Simulation summary

MnTe6O13 [R-3] was studied in r²SCAN+U shifted to the HSE06 gap, where its refractive index perpendicular to the c axis at 589 nm equals 2.27 and its refractive index along the c axis at 589 nm equals 2.19. Within r2SCAN, Li4P2O7 [P2_1/c] is found to have a m_e*[010] of 0.57 m_e, a m_n* at 11° to the bc-plane normal of 0.63 m_e and an electron m* at 11° relative to the c axis of 0.64 m_e.